Computed values

Q: What does DFT (r2SCAN) give for Bi4Pt4Zr2Hf in No. 121?
A: The direction-averaged hole mass mh (harmonic mean) is 0.426 m₀.

Q: What does r2SCAN+SOC give for ordered Mg0.5Cd0.5S0.5Se0.5 in No. 160 (cell parameters taken from MgZnSSe)?
A: The direction-averaged hole mass mh (harmonic mean) is 0.455 m₀.

Q: What does DD-RSH-CAM give for C12H12S4 in No. 14 (pressure: 2 GPa)?
A: The theoretical smallest direct gap is 2.949 eV.

Task: estimate the DFT (LDA) result for Pt2Mo-type Ni2V.
Answer: N(E) within ~0.2 eV of EF 0.855 states/eV per atom and average Fermi velocity 3.506 10⁵ m/s

Q: What does DFT (r2SCAN) give for YO in Fm-3m?
A: The C44 is 65.72 GPa, the ν_VRH is 0.260, the aggregate compressional wave velocity VP is 6.588 km/s, the shear sound speed (polycrystalline) is 3.752 km/s and the Debye temperature from elastic constants is 517.8 K.

Q: What does DFT (r2SCAN) give for Al2Ti5C3 MAX phase ((11-20) in-plane biaxial strain of -1%)?
A: The theoretical E_gap is 0.00 eV.

Task: estimate the PET-OMAD-S (machine-learned potential) result for Mo2WS2Se4 in No. 8 (remark: doubtful: it includes the strain energy of another functional's geometry).
Answer: E_form -0.77 eV per atom

Q: What does N12 give for Fe2SrO6 in No. 193 (remark: not the ground state)?
A: The E_form is -1.42 eV per atom.

Q: What does DFT (r2SCAN) give for PdAgZnAl in P-43m?
A: The mean atomic volume is 14.9 Å³/atom.

Task: estimate the hybrid DFT (HSE06) result for Pt5Mn in P4/mmm (remark: not the ground state).
Answer: theoretical E_gap 0.00 eV

Task: estimate the DFT (r2SCAN) result for 4H-germanium carbide (-1.5% axial strain in the [0001] direction).
Answer: conduction-band effective mass 0.35 m₀

Q: What does PET-OMat-S (machine-learned potential) give for BaCaZnP2 in Cmc21?
A: The mean atomic volume is 25.3 Å³/atom.

Task: estimate the hybrid DFT (HSE06) result for Ni7FeB4 in No. 35 (shear strain of +3% between the [001] and [010] directions).
Answer: N(E) within ~0.4 eV of EF 0.239 states/eV per atom, spin polarization ratio near the Fermi energy -11.54 % and max. atomic spin moment ms 3.028 μB

Task: estimate the DFT-PBEsol result for Mn2GeAl in P4/mmm.
Answer: lowest zone-centre optic mode frequency (negative when imaginary) 166.6 cm^-1

Q: What does HSE12s give for CuIr6Fe in No. 123 (-1.2% axial strain in the [110] direction)?
A: The theoretical E_gap is 0.00 eV.

Q: What does TM give for CuSrAsF in No. 129?
A: The N(E) within ~0.2 eV of EF is 0.375 states/eV per atom.

Q: What does WC give for ordered NbPd2In0.5Ga0.5 in No. 47 (shear strain of +6.75% between the [001] and [100] directions)?
A: The N(E) within ~0.2 eV of EF is 0.660 states/eV per atom.

Task: estimate the GLLB-SC result for Mg2PbSeTe2 in No. 8 (cell parameters taken from PbCd2SeTe2).
Answer: direction-averaged hole mass mh (harmonic mean) 0.838 m₀

Task: estimate the MS0 result for silver bismuth ditelluride in No. 166 (relaxed from P-3m1).
Answer: E_form -0.14 eV per atom

Task: estimate the MACE-MPA-0 (machine-learned potential) result for Pt5Ni3 in I-4m2.
Answer: lowest zone-centre optic mode frequency (negative when imaginary) 80.17 cm^-1

Q: What does DFT (LDA) give for CuNa2Cl3 in No. 139 (remark: doubtful: it includes the strain energy of another functional's geometry)?
A: The E_form is -1.37 eV per atom.

Q: What does DFT-PBEsol give for Ca3MgGa16 in Pm?
A: The mean radius of the first coordination shell around the gallium site is 2.611 Å.

Q: What does PBEsol+SOC give for Cu3CaSiGe3O12 in No. 148?
A: The max. atomic spin moment ms is 0.594 μB and the largest single-atom μ_orb (magnitude) is 0.056 μB.

Task: estimate the DFT (LDA) result for Co5Zr in No. 216 (-3.6% axial strain in the [111] direction).
Answer: mean atomic volume 11.5 Å³/atom